Calculated properties

Calculations on B19 TiPd (Pmma) (-1.2% biaxial strain in the (100) plane) with HSE06 (remark: without LO-TO splitting) yield a highest-frequency Γ mode without LO–TO splitting of 251 cm^-1.